DFT results

amorphous InGaO_x (In/Ga = 2/1), In atom (neighbours O at 2.09, 2.12, 2.18 and 2.21 Å; H at 1.81 Å; nearest metal Ga at 3.20 Å; 1.81 Å from the defect) at an O vacancy holding two H (charge 0; as two H on metals; the missing O was bonded to 2 In and 2 Ga; nearest metals In at 1.9 Å, Ga at 2.1 Å, In at 2.1 Å, Ga at 2.9 Å and Ga at 3.4 Å); LAK on r2SCAN geometries (remark: such values missed their lab check, which had only other elements; a learned potential made the glass; includes a lasting rearrangement of the glass); quadrupole coupling C_Q of ¹¹⁵In: -167 MHz; field-gradient asymmetry η: 0.54
CuI (F-43m), under [100] uniaxial tensile stress; r²SCAN; true tensile stress (at 15% tensile strain): 4.75 GPa; true tensile stress (at 17.5% tensile strain): 5.66 GPa; true tensile stress (at 20% tensile strain): 6.53 GPa; true tensile stress (at 22.5% tensile strain): 7.40 GPa; true tensile stress (at 25% tensile strain): 8.26 GPa; true tensile stress (at 27.5% tensile strain): 9.06 GPa
HfCp(NMe2)3 adsorbed on hydroxylated bixbyite In2O3(111), with 3.4 bridging OH per nm², non-dissociative adsorption, θ = 0.56 nm⁻²; RPBE-D3//r2SCAN+rVV10 (remark: not checked against measurements; a bond of the surface opens); adsorption energy (negative if bound): -1.08 eV
TiN (Fm-3m), (7 11 9) face, unreconstructed step, vicinal (111) with Ti-terminated terraces, lowest-energy edge in PBEsol at midway chemical potentials, least-coordinated atom Ti (3 neighbours), 1 extra N atom per period compared with bulk and terraces; GGA-PBEsol (remark: not checked against measurements); surface energy (chemical potentials midway between the pure elements' limits): 3.60 J/m2
MoH2Cp2* → MoH2(Cp)* + (Cp)* on Mo(110) at an O precoverage of 11.4 nm⁻², surface cell area 1.75 nm²; rev-vdW-DF2 (remark: this method missed its lab check on clean surfaces' barriers; the layer has a lower arrangement that the search missed; the barrier may be far too high, as the path may not begin at the reactant's lowest pose; the saddle has no imaginary mode on a rigid slab; the layer rearranges into a higher form than its reference, and a lower one may exist); energy of the transition state relative to the gas-phase reactant: -1.53 eV
N_O near the Al2O3/Al0.25Ga0.75N(0001) interface, 0.7 Å into amorphous Al2O3 from interface 1, Ga face (0001) of Al0.25Ga0.75N against Al2O3, site bonded to 2 Al + 1 Ga; HSE (remark: one site in one model); net spin moment (charge state +1): 0.00 μB; length of the N atom's shortest bond, to N (charge state +1): 1.593 Å; intrinsic atomic orbital (IAO) charge of the N atom (charge state +1): -0.66 e
antipolar Pbca phase of ZrO2 with 6.25% Ce substitution on the cation sublattice, epitaxially strained to the (111) plane of the polar phase at +1% biaxial strain, in its own lowest-energy orientation, single Zr30Ce2O64 SQS; r2SCAN+rVV10; mean Bader charge of Ce: 2.42 e; mean Bader charge of Zr: 2.69 e; mean Bader charge of O: -1.34 e
diffusion of the pair of substitutional Ru and a vacancy on Al sites along the coincidence interface of Al3Sc(111) with O-terminated α-quartz SiO2(0001), matched at 3:4 surface cells, rotated by 30°, SiO2 strained by 1.7% and 1.7%; GGA-PBEsol (remark: the same calculation in r2SCAN missed its lab check; an idealized interface; a lower structure may exist); migration barrier (along [10-1]): 1.96 eV; migration barrier (along [-12-1]): 1.96 eV; migration barrier in the easiest direction minus the bulk's: -0.05 eV; migration barrier in the easiest direction minus the bulk's, plus the segregation energy: -2.07 eV
α-Al2O3(0001) bearing 15.3 bridging OH per nm² (hydroxylated), reaction O-H* + (O)2SiH2* → (O)3SiH* + H2 (later ligand exchange; following O-H* + SiH2Cl2 → O-SiH2Cl* + HCl and then O-H* + O-SiH2Cl* → (O)2SiH2* + HCl; the grafted Si is bonded to two O of the surface), 1.37 nm² supercell; HSE06-D3(BJ)//r2SCAN+rVV10; theoretical gap of the thin slab with its surface states (before the step): 5.87 eV; highest occupied level of the slab (before the step, relative to vacuum): -6.71 eV; lowest unoccupied level of the slab (before the step, relative to vacuum): -0.84 eV; theoretical gap of the thin slab with its surface states (at the transition state): 5.05 eV; theoretical gap of the thin slab with its surface states (after the step, with any gaseous product gone): 6.17 eV; highest occupied level of the slab (after the step, with any gaseous product gone, relative to vacuum): -6.88 eV
the reaction SiH4* → SiH3* + H* on Si-terminated NbSi2(10-12) precovered with 13.7 Si per nm², 1.53 nm² cell; rev-vdW-DF2 (remark: not checked against measurements; the layer has a lower arrangement that the search missed); reaction energy (each species adsorbed separately): -0.81 eV
diamond(001)-(2×1):H, neutral As atom on C's site, 1.01 nm² surface cell; r2SCAN+rVV10 (remark: a carrier lies partly on the slab's underside; its electronic state is in doubt); mean length of the As atom's bonds to the host (in the third atomic layer (between the dimer rows)): 1.81 Å; mean length of the As atom's bonds to the host (in the fourth atomic layer (between the dimer rows)): 1.79 Å; mean length of the As atom's bonds to the host (in the fourth atomic layer (under a dimer row)): 1.75 Å; mean length of the As atom's bonds to the host (in the sixth atomic layer): 1.76 Å; mean length of the As atom's bonds to the host (in the ninth atomic layer): 1.76 Å
(100) facet of HfF4, reaction Hf(OH)* + F* + H2O(g) → Hf(OH)2* + HF(g) at a top Hf atom (originally bonded to 6 F), 1.52 nm² surface cell; ωB97M-V//r2SCAN+rVV10 (remark: not checked against measurements); reaction energy of the ligand's uptake: 0.24 eV
Cu on an Al site at the Al-terminated θ-CuAl2(001)/Ta-terminated WC-type TaN(0001) coincidence interface, interface area per antisite atom 1.08 nm², commensurate at 3:15 surface cells, 15° twist, TaN strains 0.1% / -3.7%; r²SCAN (remark: not checked against measurements; an idealized interface, with no sites tried inside the TaN; the host has moments that may be an artifact; the conductor would break within itself first; the fracture surfaces are metastable); free-surface segregation energy from a substitutional site in bulk CuAl2 (negative if bound) (antisite atom on the CuAl2 fracture surface): -1.10 eV
Si(001)–Si2N2O interface, N atom (bonded to 3 Si at 1.69 to 1.83 Å; 3.5 Å from the defect's centre; 0.3 Å into the Si from the interface) at an N vacancy (charge +1; 3.2 Å into the amorphous Si2N2O from the interface) in a stack; PBEsol ΔSCF on HSE06 geometries (remark: atoms' shifts narrowly missed their lab check; one small model of the interface); core-level N 1s binding-energy shift (relative to the same atom without the defect): 0.63 eV; initial-state part of the N 1s shift (relative to the same atom without the defect): 0.58 eV; final-state (screening) part of the N 1s shift (relative to the same atom without the defect): 0.05 eV
hydroxylated wurtzite ZnO (10-10) with terminal OH, bridging OH and H2O densities of 3.0, 3.0 and 3.0 nm⁻² respectively, reaction O-H* + ZrCp(NMe2)3 → O-Zr(C5H5)(NMe2)2* + HNMe2 (first ligand exchange), 1.34 nm² surface cell; rev-vdW-DF2//r2SCAN+rVV10 (remark: r2SCAN+rVV10 missed its lab check on barriers; a higher saddle may lie on the way; the saddle covers only a later part of the step; the saddle covers only part of the step; the saddle may be that of another motion); reverse barrier (from the adsorbed products): 0.70 eV
(111) face of bare silver, ordered monolayer of the carboxylic acid C7H6O2 (R-COOH → RCOO* + ½ H2, R = phenyl), Γ = 3.97 molecules nm⁻², 2/cell; BEEF-vdW on rev-vdW-DF2 geometries (remark: not checked against measurements); reaction energy per molecule (from the uncoated surface and the gas, negative if favourable): -0.32 eV; work function of the uncoated surface: 4.64 eV